First-principles data

| crystal | symmetry | functional | remark | energy of mixing ΔE_mix (reference states: InGa2 and InGe2, both in space group I4/mmm) [meV/atom] |
|---|---|---|---|---|
| monoclinic In2Ga3Ge | Pm, #6 | HISS | doubtful: the cell and its end members may not have kept one structure | -3.514 |